Calculated properties

Within r2SCAN, Ir replacing Hf ($\mathrm{Ir_{Hf}}$) in m-HfO$_{2}$ (minimum-energy configuration at every charge state) (remark: the supercell may bias an open shell's anisotropy; not checked against measurements) is found to have a dE_f/dε for biaxial strain in the (001) plane, tension positive, q = 0 of 73 meV/% and a slope of defect formation energy vs. axial tensile strain, uniaxial stress in the [100] direction, q = 0 of -8 meV/%.
Within r2SCAN, Hf replacing Al ($\mathrm{Hf_{Al}}$) in theta-Al$_{2}$O$_{3}$ (minimum-energy configuration at every charge state) (remark: the supercell may bias an open shell's anisotropy; not checked against measurements) is found to have a dE_f/dε for biaxial strain in the (001) plane, tension positive, q = 0 of -284 meV/% and a slope of defect formation energy vs. axial tensile strain, uniaxial stress in the [100] direction, q = 0 of -73 meV/%.